When Cu₃NbS₄ in P4̄3m, No. 215 (on the lattice of Cu3VS4) is calculated with HSE06, the calculated minimum direct band gap is 3.113 eV. We ran HSE06 on GeBi₂Te₄ in R3̄m, No. 166 and found that its calculated minimum direct band gap is 1.043 eV. Experimentally, it has a band gap of 0.18 eV. When Rb₂K₂AgAuP₂ in Pm, No. 6 is calculated with revM11, the calculated minimum direct band gap is 5.928 eV. When Fr₃KBr₄ in Cmmm, No. 65 (-3% uniaxial strain along [010]) is calculated with v2-sregTM, the calculated minimum direct band gap is 3.843 eV. We ran SCAN+rVV10 on InB4PSb4 in I-4 and found that its calculated minimum direct band gap is 1.315 eV. When Ga₅Al₂N₇ in Imm2, No. 44 (Imm2 order with 48% unlike pairs) is calculated with HSE06, the calculated minimum direct band gap is 3.603 eV. When CuAlSiTe₄ in I4̄, No. 82 (-1% biaxial strain in the (001) plane) is calculated with M06-HF, the calculated minimum direct band gap is 6.906 eV. We ran rev-vdW-DF2 on InGaO₃ in Cmc2₁, No. 36 and found that its calculated minimum direct band gap is 1.489 eV. When InGaO3 (β-Ga2O3 type, C2/m) is measured, the band gap is 3.3 eV (approximate). We ran HSE06 on ordered InTe₀.₅Se₀.₅ in Fmmm, No. 69 (-2.25% biaxial strain in the (010) plane) and found that its calculated minimum direct band gap is 0.158 eV, its E(ε) − E(0) is 5.789 meV per atom and its average of the two in-plane principal stresses (tension taken as positive) is -1.373 GPa. When KCuH3 in I4/mmm (on the lattice of KAuH3) is calculated with GW (G0W0 from r²SCAN), the calculated minimum direct band gap is 2.589 eV. We ran HISS on C30H36Br2N2O4 in P-1 (at 1.5 GPa) and found that its calculated minimum direct band gap is 3.008 eV. When SnGeO4 in I41/amd is calculated with DD-r²SCANH, the calculated minimum direct band gap is 4.005 eV.